Computed values

MgZn₅Se₆ (No. 156) was studied in MACE-MPA-0+D3(BJ) (machine-learned potential), where its bulk modulus equals 63 GPa. HfTaW2Si2 (Fmm2) was studied in AM05, where its density of states within about 0.2 eV of the Fermi level equals 0.726 states/eV per atom. hexagonal HgO was studied in HSE06, where its computed band gap equals 2.61 eV. As measured, HgO (Pnma) has a band gap of 2.15 eV (300 K). LaPt₂Ag₂ (No. 69) was studied in r²SCAN+D3(BJ), where its density of states within about 0.4 eV of the Fermi level equals 0.357 states/eV per atom. Within r2SCAN, L12 Pt₃Al is found to have a lattice constant a of 3.889 Å, a density of 17.28 g/cm³, a mean distance to the nearest neighbour of 2.750 Å, a shortest distance from Al to its first shell of neighbours of 2.750 Å and a longest distance from Al to its first shell of neighbours of 2.750 Å. When Pt3Al (Pm-3m) is measured, a = 3.876 Å (Cu3Au type). When Pt3Al (phase not stated) is measured, the density is 17.453 g/cm³ (X-ray). Within r²SCAN+SOC, ScPdAg (No. 63) (sheared by +3% between the [010] and [100] axes) is found to have a density of states within about 0.2 eV of the Fermi level of 0.460 states/eV per atom. Within r2SCAN, CaHe₂HfF₆ (No. 225) is found to have a formation energy of -3.31 eV/atom. Within PBEsol, SrMgAl3 (I-4m2) is found to have a volume of 23.1 Å³/atom. ordered Sc₀.₃₇₅In₀.₃₇₅Al₀.₂₅N (No. 10) (-2% strain applied along the [010] axis) was studied in PET-OMAD-S (machine-learned potential), where its volume equals 10.9 Å³/atom. Within r²SCAN+D4, ordered Hg₀.₂Zn₀.₈S (No. 119) (remark: without LO-TO splitting) is found to have a highest zone-center phonon frequency of 333 cm-1. ordered Ga₀.₂₅Al₀.₇₅As₀.₅P₀.₂₅Sb₀.₂₅ (No. 6) was studied in TASK, where its mean electron effective mass equals 0.15 m_e. Within OFR2, MnSi₄ (No. 229) is found to have a volume of 14.6 Å³/atom.